Compound; Space group; System; Theory; Remark; Highest optical phonon frequency at Γ [cm-1]
LaKSi2O6; Fm-3m; -; BEEF-vdW; without LO-TO splitting; 775
Pb2Y; Cmcm; (100) biaxial strain, ε = +1.5%; LDA; without LO-TO splitting; 157